Calculated properties

[r2SCAN meta-GGA] Cu (Fm-3m, cubic), Ta–Ta solute pair (both atoms on Cu lattice sites), 108-site supercell, 2.68 Å apart, on lattice sites 2.53 Å apart, sharing 4 host neighbours: Ta site moment, m(Ta) = 0.00 Bohr magnetons